Computed values

Zr4FeZn3 [Im-3m] by r2SCAN meta-GGA -> density ρ 7.11 g/cm^3, formation energy ΔE_cp relative to the most competing phases 55 meV/atom, cohesion energy 4.20 eV/atom, DOS at the Fermi level 0.62 per eV per atom